DFT results

At the r²SCAN level, an O atom (bonded to 1 Ga and 2 Zn; 3.48 Å from the defect) at interstitial H (charge -1; as a hydroxyl; nearest metals Zn at 2.4 Å, In at 2.5 Å, In at 2.5 Å, In at 2.6 Å and Ga at 2.9 Å) in amorphous InGaZnO4 of low density (5.53 g/cm³) (remark: not checked against measurements; a learned potential made the glass; it may ionize in a larger cell; metals trap two of the electrons, and in HSE06 such forms are almost never as stable as charge +1; without the cell's charged background, about 0.2 eV higher per unit of positive charge; with the core hole its sign may differ) shows an initial-state O 1s binding-energy shift (relative to its element's mean in the defect-free film) of -0.05 eV and an initial-state O 1s binding-energy shift (relative to the same atom without the defect) of -0.04 eV.